Calculated properties

- thermal ALD of Ru on Ru(0001) from Ru3(CO)12, then O3, doses: 10 Pa for 2 s then 100 Pa for 10 s, with 5 s purges: a mean-field microkinetic model on r²SCAN+rVV10//rev-vdW-DF2 (worse than guessing on published processes) (remark: this model missed its lab check; the model has no sink for the precursor's carbon, so any that stays limits growth) T_low of the atomic layer deposition window, scanned from 50 to 400 °C 100 °C
- Rh-on-Rh(111) thermal ALD (precursor: Rh(COD)(acac), reactant: NH₃), doses: 10 Pa for 2 s then 100 Pa for 10 s, with 5 s purges, acac: acetylacetonate, cod: 1,5-cyclooctadiene: a mean-field microkinetic model on rev-vdW-DF2 (worse than guessing on published processes) (remark: this model missed its lab check; the model has no sink for the precursor's carbon, so any that stays limits growth; rests on which adsorbates are assumed to crowd each other; the precursor may go on decomposing, so the real window may end far lower; the film may be impure) T_low of the atomic layer deposition window, scanned from 50 to 400 °C 400 °C
- two-step (AB) thermal ALD of Mo on single-crystal Mo(110), A = MoF₆, B = SiH₄, doses: 10 Pa for 2 s then 100 Pa for 10 s, with 5 s purges: a mean-field microkinetic model on optB88-vdW//rev-vdW-DF2 (worse than guessing on published processes) (remark: this model missed its lab check; some by-products' volatility is assumed) T_low of the atomic layer deposition window, scanned from 50 to 400 °C 75 °C, top of the ALD temperature window over a 50 to 400 °C sweep 400 °C
- thermal ALD cycle Ir(CH₂CHCH₂)₃/purge/O₂/purge/H₂/purge for Ir growth on Ir(111), doses: 10 Pa for 2 s then 100 Pa for 10 s then 100 Pa for 10 s, with 5 s purges: a mean-field microkinetic model on rev-vdW-DF2 (worse than guessing on published processes) (remark: this model missed its lab check; the precursor already loosens a ligand as it lands; the model has no sink for the precursor's carbon, so any that stays limits growth; the precursor may go on decomposing, so the real window may end far lower; the film may be impure) T_low of the atomic layer deposition window, scanned from 50 to 400 °C 100 °C